r2SCAN run on V2Ta2CN3 in Pmm2 finished: resistivity ρ at 300 K = 37 uOhm cm
PBEsol run on HfLaAs2 in R-3m finished: resistivity ρ at 300 K = 21 uOhm cm
PBEsol run on Zn2BaGeSi in I4mm finished: resistivity ρ at 300 K = 28 uOhm cm
PBEsol run on SnMo3 in Pm-3n, at the lattice parameters of Mo3Al finished: resistivity ρ at 300 K = 12 uOhm cm